Computed values

Within r²SCAN+SOC, the (101) surface of NbIr in P4/mmm (4.6 Å film) (remark: doubtful: it includes the strain energy of another functional's geometry) is found to have a surface formation energy of 2.22 J m⁻².
Within DFT-LDA, a slab cut parallel to the (0001) plane of intermetallic Rh2Ni3 (about 10 Å thick ({111} on the underlying cubic axes)) is found to have an electronic density of states near the Fermi level (within about 0.2 eV) of 2.155 states/eV per atom, a spin polarization around the Fermi energy of -17.65 % and a largest atomic spin magnetic moment of 0.568 μB.
A Sc atom occupying a Mo lattice site in alpha-MoB2 (1 in 8) was studied in DFT (PBEsol), where its substitution energy equals -2.88 eV.
A Ta atom occupying a Nb lattice site in niobium iron phosphide Nb4FeP in P4/mcc (1 in 16) was studied in DFT (r2SCAN), where its cell length a equals 6.082 angstrom, its c lattice constant equals 5.099 angstrom, its ⟨d⟩ from the doped site to its 15 NNs equals 2.994 angstrom and its volume change per atom equals -0.032 %.
Tl3Al2GaSe4Te2 in Cm was studied in r²SCAN+D3(BJ), where its avg. distance from Ga to its 4 NNs equals 2.608 angstrom and its avg. distance from Al to its 4 NNs equals 2.515 angstrom.
Within DFT (PBEsol), the (1 0 0) surface plane of rubidium lithium fluoride RbLi2F3 in Immm (9.6 Å film) is found to have a valence band maximum below the vacuum level of 6.85 eV.
A slab cut parallel to the (001) plane of niobium vanadium carbide Nb2VC2 (about 11 Å thick (on the ordered crystal's own axes)) was studied in DFT (PBEsol), where its E_vac − EF equals 3.29 eV.
the magnesium boride MgB4 in Pnma was studied in optB86b-vdW, where its calculated largest energy gap near the Fermi level equals 0.370 eV and its calculated electronic gap between occupied and empty levels equals 0.370 eV.